amorphous SrTiO3, reaction Sr-O + NH3 → Sr-NH2 + H-O of one molecule with one Sr-O bond, at one 2.5 Å bond picked as typical, with the attacked Sr bonded to 8 O, and the leaving O to 1 Ti and 3 Sr at angles of 94°, 106° and 114° to the bond, in the product
functional: r2SCAN+rVV10
remark: a learned potential made the glass; other bonds change too
net atomic charge on the attacked Sr (Bader): 1.60 e
Bader charge of the leaving oxygen: -1.32 e
q_Bader(N of the molecule): -1.45 e
q_Bader(transferred H): 0.60 e